According to PBEsol, Mo2Ni4Al3Ga3 (I4/mmm) (remark: without LO-TO splitting) has a highest-frequency Γ mode without LO–TO splitting of 337 1/cm.
At the PET-OMat-S (machine-learned potential) level, K2PbSnAs2 (P3m1) (remark: without LO-TO splitting) shows a highest-frequency Γ mode without LO–TO splitting of 197 1/cm.
At the r2SCAN level, TiMnCoSn (F-43m) (remark: without LO-TO splitting) shows a highest-frequency Γ mode without LO–TO splitting of 275 1/cm.
According to PBEsol, ScPdIn (Cmcm) (remark: without LO-TO splitting) has a highest-frequency Γ mode without LO–TO splitting of 239 1/cm.
At the rVV10 level, Pb4S3Se3Te2 (P3m1) (remark: without LO-TO splitting) shows a highest-frequency Γ mode without LO–TO splitting of 226 1/cm.
According to MACE-MPA-0 (machine-learned potential), Ti2TaNbC4 (Pmm2) (remark: without LO-TO splitting) has a highest-frequency Γ mode without LO–TO splitting of 672 1/cm.
At the r²SCAN+D4 level, K2NiF4-type Ca2SiO4 (I4/mmm) (+1.6% uniaxial strain along [110]) (remark: without LO-TO splitting) shows a highest-frequency Γ mode without LO–TO splitting of 733 1/cm.
At the PBEsol level, La2PtCuC (P4/mmm) (remark: without LO-TO splitting) shows a highest-frequency Γ mode without LO–TO splitting of 844 1/cm.